Computed values

orthorhombic CoRuB₂ (space group No. 63); DFT (r2SCAN); enthalpy of formation: -0.25 eV/atom